Computed values

Task: estimate the r2SCAN with a full core hole result for an O atom (neighbours Ga at 1.90 Å (which has 5 O), In at 2.09 Å (6 O), In at 2.10 Å (5 O); 2.55 Å from the defect) at an O vacancy (charge +2; the missing O was bonded to 2 In and 1 Zn; nearest metals Zn at 2.1 Å, In at 2.2 Å, In at 2.4 Å, Ga at 3.1 Å and Ga at 3.4 Å) in amorphous form of InGaZnO₄ (remark: such values missed their lab check; a learned potential made the glass).
Answer: oxygen K-edge absorption threshold shift ΔE relative to the same atom in the absence of the defect -0.16 eV and defect-induced shift of the same atom's O K-edge absorption centroid -0.40 eV